First-principles data

| Compound | Symmetry | Case | Functional | Remark | Result |
|---|---|---|---|---|---|
| Mg2TiO4 | P4122 | Bi substituting for Ti, 1 in 4 | LC-ωPBE | - | calculated largest energy gap near the Fermi level 3.212 eV; calculated energy separation between the highest filled and lowest empty states 0.000 eV |
| Mg3BN3 | P63/mmc | As substituting for Mg (4-fold site), 1 in 18 | r²SCAN | doubtful: the moment doesn't fit the electron count, so bands are partly filled on this k-mesh | net spin magnetic moment per cell 0.875 μB; largest local magnetic moment (spin contribution) 0.157 μB |
| KBiSTe | R3m | (11-20) facet, 4.3-Å-thick slab | HSE | - | E_vac − E_CBM 2.27 eV |
| A15 V3Sb | - | Ge atom occupying a Sb lattice site, 1 of 8 replaced | PBEsol+DMFT | - | maximum PM-phase persistent d-shell moment 0.200 μB; highest instantaneous on-site magnetic moment of the d electrons 1.912 μB |
| CsInBr3 | R-3 | - | GAM | - | calculated Eg 0.71 eV |
| CsCl-type VRu | - | Cr atom occupying a vanadium lattice site, 1 of 16 replaced | PET-OMat-S (machine-learned potential) | - | energy of substitution 0.51 eV |
| V2Al3 | P4/m | Ge atom occupying an Al lattice site (next to 6 Al and 6 V), 1 of 18 replaced | HSEsol | - | electronic density of states near the Fermi level (within about 0.4 eV) 0.433 states/eV per atom |
| TiTaNb | I4mm | (100) facet, 6.5-Å-thick slab | r²SCAN | doubtful: the cells may differ in a second way, such as a distortion that only some of them made, so their differences needn't come from the stated change | work function 3.69 eV |
| Mg2Zn3S5 | I-4m2 | (100) surface, 3.9 Å film | r2SCAN+D3(BJ) | - | surface energy σ 0.62 J/m² |
| AlN | R3m | neutral N vacancy (site 1 of 5), 70-atom supercell | r²SCAN | - | net spin magnetic moment per cell 1 μB; largest local magnetic moment (spin contribution) 0.070 μB |
| Ca2RhPd | Fm-3m | - | r²SCAN | - | electronic density of states near the Fermi level (within about 0.4 eV) 0.393 states/eV per atom |
| Ta3Cr2Mn | Cmmm | - | revTPSS | doubtful: it includes the strain energy of another functional's geometry | ΔHf -0.11 eV atom⁻¹ |
| MgScSe2 | R3m | S atom occupying a Se lattice site (site 1 of 2), 1 of 14 replaced | HSE | - | electronic density of states near the Fermi level (within about 0.4 eV) 0.410 states/eV per atom |
| Cr3Au5 | Cmmm | Mn substituting for Cr (next to 8 Au and 4 Cr), 1 in 12 | GGA-PBEsol | not the ground state | electronic density of states near the Fermi level (within about 0.4 eV) 0.792 states/eV per atom; near-EF spin polarization 34.38 %; net spin magnetic moment per cell 48.15 μB; largest local magnetic moment (spin contribution) 3.918 μB |
| AgBiF4 | P4/mmm | (101) facet, 13.0-Å-thick slab | optB86b-vdW | - | E_vac − E_VBM 6.57 eV |
| Sr3Sn2O7 | Cmcm | Ag atom occupying a Sn lattice site, 1 of 8 replaced | SOGGA11-X | doubtful | calculated largest energy gap near the Fermi level 3.187 eV |
| TiPSe | Immm | (100) surface, 10.0 Å film | LDA | - | calculated Eg 0.00 eV |
| BaMgAg | - | slab model of the (001) surface, thickness t ≈ 9 Å (ordered-cell indices), Ca substitution at the outermost Ba sites | HSE | - | calculated Eg 0.00 eV |
| TiMnAl2 | P4/mmm | - | PET-OMat-S (machine-learned potential) | - | ΔHf -0.35 eV atom⁻¹ |
| BaGa | I4/mmm | (100) surface, 14.6 Å film | HSE | - | calculated Eg 0.00 eV |
| TaNbMoMn | P4mm | Cr atom occupying a Mn lattice site, 1 of 8 replaced | HSE | doubtful: it includes the strain energy of another functional's geometry | energy of substitution -0.10 eV |
| W2Pt3Pd | Pmm2 | (110) facet, 9.0-Å-thick slab | HSE | doubtful: it includes the strain energy of another functional's geometry | surface energy σ 2.20 J/m² |
| FeCo4 | - | (0001) film, about 8 Å thick ({111} on the underlying cubic axes), with Mn for the outermost Co | rev-vdW-DF2+SOC | - | electronic density of states near the Fermi level (within about 0.2 eV) 0.917 states/eV per atom; largest local magnetic moment (spin contribution) 3.738 μB; largest single-atom μ_orb (magnitude) 0.066 μB |
| Ga2GeO5 | C2/c | - | GGA-PBEsol | - | B0 164 GPa |
| Be2Zn3SSe4 | Imm2 | - | r²SCAN | - | average volume per atom 19.8 Å³ per atom |
| Zr2FeIn | P4/mmm | (110) facet, 8.9-Å-thick slab | GGA-PBEsol | - | surface energy σ 1.50 J/m² |
| NbMoGe4 | C2/m | (110) facet, 9.3-Å-thick slab | HSE | - | work function 4.83 eV |
| V4Rh4Co | I4/mmm | (001) facet, 3.6-Å-thick slab | r²SCAN | - | work function 4.49 eV |
| CsRbY2Se4 | P-6m2 | - | MGGAC | - | calculated largest energy gap near the Fermi level 2.792 eV; calculated energy separation between the highest filled and lowest empty states 2.792 eV |
| C15 YbAl2 | - | Si atom occupying an Al lattice site, 1 of 16 replaced | r²SCAN | - | unit-cell parameter a 7.795 Å; doped-site bond distance d_avg, averaged over the 6 nearest neighbours 2.764 Å; atomic volume change ΔΩ/Ω0 -1.153 % |
| CrAl4 | I4/m | (101) facet, 12.1-Å-thick slab | r2SCAN+SOC | doubtful: it includes the strain energy of another functional's geometry | surface energy σ 1.30 J/m² |
| Y4NbN5 | I4 | (110) facet, 5.3-Å-thick slab | LDA | doubtful: it includes the strain energy of another functional's geometry | surface energy σ 2.21 J/m² |